We ran r2SCAN on r2SCAN+rVV10 geometries on a surface Zn atom (bonded to 4 O; 2.6 Å below the surface's top heavy atom; one of 8 alike) of hydroxylated wurtzite ZnO(10-10), with 3.0 terminal OH, 3.0 bridging OH and 3.0 H2O per nm² and found that its Bader effective charge of zinc in the ground state is 1.27 e and its final-state Bader charge of Zn, including the core-hole charge is 1.87 e. We ran r2SCAN on Sc substituting for Ga (Sc$_\text{Ga}$) in monoclinic IGZO (InGaZnO$_4$) (P2/m, No. 10) (host with row-type Ga–Zn order, defect in charge state q = 0) and found that its Bader effective charge of an individual Zn atom at a distance of 3.4 Å from the defect center is 1.33 e, its Bader effective charge of an individual In atom at a distance of 3.7 Å from the defect center is 1.94 e and its O Bader charge (mean of 2 atoms, 4.0 Å from defect centre) is -1.30 e.